Simulation summary

r2SCAN gives Y2MnAl3 (R-3m) a slope of ln(magnetic moment) vs. ln(volume) of 0.65 and a K of 78.5 GPa.